{"formula": "LiRh6Si4", "sg": "P-6m2", "xc": "r²SCAN", "formation energy [eV per atom]": -0.81}
{"formula": "monoclinic HfBaAs2O8", "sg": "No. 12", "xc": "GGA-PBEsol", "incompressibility [GPa]": 51}
{"formula": "cubic intermetallic ScPdCoGa", "sg": "No. 216", "xc": "HSE", "remark": "not the ground state", "incompressibility [GPa]": 120}
{"formula": "tetragonal intermetallic Ti2W", "sg": "No. 139", "case": "ε_biax = +1.5% in the (001) plane", "xc": "r²SCAN", "lattice parameter a [Å]": 3.271, "lattice constant c [Å]": 9.368, "mass per unit volume [g cm⁻³]": 9.261, "mean distance to the closest neighbouring atom [Å]": 2.722, "min. Ti–1NN distance [Å]": 2.722, "lattice strain Δd/d0 of the (001) planes [%]": -2.114}
{"formula": "Cu2ZnSiO4", "sg": "C2/m", "xc": "PET-MAD-S 1.6 (machine-learned potential)", "incompressibility [GPa]": 161}
{"formula": "L12 ScAl3", "sg": "Pm-3m", "experimental value": "Poisson's ratio = 0.22 (L1_2, 298 K)", "xc": "PET-OMAD-S (machine-learned potential)", "Poisson's ratio (Hill)": 0.200, "aggregate compressional wave velocity VP [km/s]": 7.310, "polycrystalline transverse sound velocity [km/s]": 4.476, "Debye temperature from elastic constants [K]": 573.8}
{"formula": "tetragonal Rh2SrB2N", "sg": "No. 139", "case": "5 GPa", "xc": "r2SCAN+SOC", "average volume per atom [Å³/atom]": 12.2}
{"formula": "trigonal PbGe8Si3", "sg": "No. 156", "xc": "DFT-LDA", "formation energy [eV per atom]": 0.12}
{"formula": "monoclinic BiNiIn2AgSb", "sg": "No. 5", "case": "8 GPa", "xc": "r²SCAN", "maximum first-shell bond length around indium [Å]": 3.670, "ΔV/V [%]": -8.584}
{"formula": "tetragonal intermetallic Y2La4Pd3Pt3", "sg": "No. 139", "xc": "GGA-PBEsol", "formation energy [eV per atom]": -0.90}
{"formula": "tetragonal intermetallic Ca10MgCd", "sg": "No. 139", "xc": "PBEsol+U+SOC", "average DOS within approximately ±0.4 eV of the Fermi level [states/eV per atom]": 1.053}
{"formula": "tetragonal vanadium ruthenium silicide (VRu2Si)", "sg": "No. 123", "xc": "GGA-PBEsol", "average DOS within approximately ±0.2 eV of the Fermi level [states/eV per atom]": 0.685, "average Fermi velocity [10⁵ m/s]": 3.671, "Hill-averaged shear modulus GH [GPa]": 131.6, "Hill Young's modulus EH [GPa]": 341.3, "C11 [GPa]": 453.3, "C12 [GPa]": 179.9}
{"formula": "MgGaTlSe2Te2", "sg": "C2", "case": "+1.5% shear strain between [001] and [010]", "xc": "PET-MAD-S 1.6 (machine-learned potential)", "E(ε) − E(0) [meV/atom]": 0.472, "shear component of the stress tensor [GPa]": 0.323}
{"formula": "hexagonal AlCaPO", "sg": "No. 186", "xc": "GGA-PBEsol", "directionally averaged long-wavelength refractive index": 2.470, "birefringence (ne − no)": -0.379}
{"formula": "hexagonal KBrF2", "sg": "No. 194", "case": "at the lattice parameters of RbBrF2", "xc": "BEEF-vdW", "calculated band gap [eV]": 2.53}
{"formula": "monoclinic intermetallic Ag2Al5", "sg": "No. 12", "xc": "r²SCAN", "electron-phonon coupling strength λ": 0.481, "conduction-electron mean free path at room temperature [nm]": 11.79}